Simulation summary

gaseous ZnO, name: zinc monoxide
functional: ωB97M-V//ωB97X-D3(BJ)
remark: not checked against measurements; spin-contaminated; the neutral has a lower form
AIE: 8.86 eV
E(neutral) − E(anion) with both at the neutral equilibrium geometry: 2.17 eV

cuprite Cu₂O, substitutional Ge impurity at the Cu site
functional: r2SCAN with HSE06 band edges
highest thermodynamically stable charge state: 1 e
lowest stable charge state: -1 e

InGaZnO₄ (R3m) containing 1.4×10²¹ cm⁻³ of Hf_In defects (11.1% of In sites), crystal with separate Ga and Zn layers, neutral dopants in a periodic supercell, undoped r2SCAN lattice parameters, C_s site symmetry, without SOC
functional: TASK on r2SCAN geometries
remark: not checked against measurements; another form is close in energy, and other methods may prefer it
root-mean-square matrix element for electron scattering by dopants, multiplied by the cell volume, at wavevector transfer 0.73 Å⁻¹ and 1.51 eV from the band edge: 45 eV Å³

ZnF₂(110) surface, reaction Zn* + F* + C2H6(g) → Zn(C2H5)* + HF(g) at a top Zn atom (originally bonded to 5 F), 1.65 nm² surface cell
functional: ωB97M-V//r2SCAN+rVV10
remark: not checked against measurements; a state may be metastable
energy change on ligand uptake: 2.14 eV